Calculated properties

With HSE, we obtain for HfTaB₄ (hafnium tantalum boride) (P6/mmm) a theoretical band gap of 0.00 eV.
Calculations on Nb substituting for W in WVO4 (P-421m) (25% Nb) with LDA (remark: doubtful: the cells may be in different spin or electronic states, so their differences needn't come from the stated change) yield a net spin moment of the cell of 9.014 μB.
With r²SCAN, we obtain for neutral antisite Si on the Mg sublattice (SiMg) in Mg₃RhAl₃Si₂ (magnesium rhodium aluminum silicide) (P31m) (54-atom supercell) a density of states within about 0.4 eV of the Fermi level of 0.318 states/eV per atom.
Calculations on the (010) surface of Pb4SnS2Se3 (Cm) (4.2 Å film) with r²SCAN yield an ionization potential of 4.78 eV.
Calculations on a (100) slab of BaZnBiSb (barium zinc bismuth antimonide) (I4/mmm) (9.1 Å thick) with HSE yield a work function of 3.63 eV.
Calculations on FrLi₂AgS₂ (francium lithium silver sulfide) (C2/m) with HSE yield a median energy of the optical transitions of 6.931 eV.
With GGA-PBEsol, we obtain for Ca₄Ir₄RuAu₃ intermetallic (P2/m) a volume of 18.5 Å³ per atom.
Calculations on La₄AsN₃ (Pm-3m) with GGA-PBEsol yield a shear modulus (Hill average) of 59.12 GPa, a Young's modulus (Hill average) of 148.4 GPa, a highest zone-centre vibration of the computed cell of 253.0 cm⁻¹, a Poisson's ratio (Hill average) of 0.255, a longitudinal speed of sound in a polycrystal of 5.206 km/s and a transverse speed of sound in a polycrystal of 2.984 km/s.
Calculations on MgHfAgZn intermetallic (F-43m) with LDA (remark: doubtful) yield a density of states within about 0.4 eV of the Fermi level of 0.385 states/eV per atom.
With r²SCAN, we obtain for Ga substituting for Nb (GaNb) in NbO (niobium oxide) (Pm-3m) (1/12 substitution) a density of states within about 0.4 eV of the Fermi level of 0.315 states/eV per atom.
Calculations on C substituting for N (CN) (next to 1 Al and 3 Ga) in Ga₃AlN₂P₂ (P3m1) (1/8 substitution) with r²SCAN yield a theoretical gap between filled and empty levels of 0.000 eV.
With BEEF-vdW, we obtain for CsGaP (cesium gallium phosphide) (Immm) a density of states within about 0.4 eV of the Fermi level of 0.214 states/eV per atom.